First-principles data

LiSn₂Y (space group I4/mmm)
functional: r²SCAN
product of resistivity and electron mean free path in the ab plane: 17.76 10⁻¹⁶ Ω m²
out-of-plane (c-axis) ρλ product: 26.19 10⁻¹⁶ Ω m²